Zn₂NCl (Pna2₁) by r2SCAN+rVV10 -> D_calc 4.57 g/cm³, E_compound − E_competing phases -100 meV atom⁻¹, cohesive energy E_c 3.05 eV atom⁻¹
Mn₃As₂ (P3̄m1) by HSE -> calculated direct gap E_g^dir 1.61 eV
S₃O₈ (P1) by r2SCAN+rVV10 -> calculated direct gap E_g^dir 5.23 eV
SrSnTeO₆ (P312) by HSE -> magnetic moment 0.00 μB/atom